a Si vacancy with added 3 H near the interface of pseudomorphic Si0.5Ge0.5 on Si(001) (Si side of interface 1, d = 3.4 Å) was studied in DFT (r2SCAN) (remark: one site in one model; shallow levels aren't counted), where its charge state with minimum formation energy at the Si$_{0.5}$Ge$_{0.5}$ VBM equals 0.00 e and its lowest-energy charge state with the Fermi level at the Si$_{0.5}$Ge$_{0.5}$ CBM equals -1 e.
a regular Si-Si bond with added H near the interface of SiO2 on Si0.5Ge0.5(001) strained to Si (1.6 Å into the Si0.5Ge0.5 from interface 1) was studied in hybrid DFT (HSE06) (remark: one site in one model; shallow levels aren't counted; its depth differs with its charge), where its charge state with minimum formation energy at the Si$_{0.5}$Ge$_{0.5}$ VBM equals 1 e and its lowest-energy charge state with the Fermi level at the Si$_{0.5}$Ge$_{0.5}$ CBM equals -1 e.